Simulation summary

Task: estimate the HSE06 result for H at an interstitial site paired with a N atom occupying an O lattice site in theta-alumina (charge -1, spin 1/2, on the O site with 3 Al at a mean 1.83 Å, about Cs symmetry, nucleus: Al with 4 O at 1.78 to 1.84 Å, 2.18 Å from the atom with the most spin, mean of 2 alike) (remark: this charge is never the stable one; the isotropic part lacks core polarization).
Answer: isotropic ²⁷Al hyperfine coupling a 247 MHz and axial ²⁷Al hyperfine coupling b (A∥ = a + 2b) 19.1 MHz

Q: What does PBEsol on HSE06 geometries give for a Pd atom occupying an Al lattice site in aluminum nitride (charge +1, spin 1, about C3v symmetry, nucleus: Al with 4 N at 1.87 to 1.91 Å, 3.02 Å from the atom with the most spin, mean of 3 alike) (remark: the isotropic part lacks core polarization)?
A: The isotropic ²⁷Al hyperfine coupling a is -3.87 MHz and the axial ²⁷Al hyperfine coupling b (A∥ = a + 2b) is 0.33 MHz.